According to r2SCAN+rVV10, the reaction [C6H6N]* + HfCl4 → Cl* + [C6H6N]HfCl3 at a full inhibitor layer of aniline (bound by aniline + OH* → C6H6N* + H2O; 4.6 per nm²), less one molecule per cell, on monoclinic HfO2(-111) hydroxylated to 2.3 OH/nm² at terminal sites and 2.3 OH/nm² at bridging sites (1.31 nm² cell) (remark: not checked against measurements) has a reaction energy from the separated reactants to the adsorbed products of -0.75 eV and an overall energy change of reaction from isolated reactants to isolated products of 0.42 eV.

At the transition-state theory on rev-vdW-DF2//r2SCAN+rVV10 level, tricarbonyl(trimethylenemethane)ruthenium adsorbed on a full inhibitor layer of 1,2-ethanedithiol (bound by ethanedithiol → C2H5S2* + ½ H2; 3.4 per nm²) on bare TiN(100) (1.78 nm² cell, gas at 10 Pa) (remark: not checked against measurements; its electronic state is in doubt; the reference layer relaxed to a lower form; with estimated vibrations) shows a log10 of the equilibrium fractional coverage by the intact molecule at 250 °C, ignoring reactions of -10.9.